DFT results

r2SCAN+rVV10 run on AuSn(0001)/TbMg(110) interface finished: interface separation energy = 2.55 J/m^2, minimum atom–atom distance between film and substrate = 2.55 Å, contact potential difference Φ(film) − Φ(substrate) = 0.44 eV